Formula & Symmetry & Functional & Remark & ScInGa₂N₄–ScInAl₂N₄ mixing energy (Pm endmembers as reference) [meV atom⁻¹] \\
\hline
monoclinic ScInAlGaN₄ & Pm & HSE06 hybrid DFT & doubtful: it includes the strain energy of another functional's geometry & -0.836 \\